Calculated properties

BeLi2Br4 (space group I-42m); r2SCAN (remark: without LO-TO splitting); highest zone-center phonon frequency: 479 cm⁻¹
HfPtS3Se (space group Cm); r²SCAN+rVV10; density: 6.975 g/cm³; mean distance to the nearest neighbour: 2.448 Å; lattice constant a: 13.42 Å; lattice constant b: 3.603 Å; lattice constant c: 5.996 Å; β of the conventional cell: 115.7 °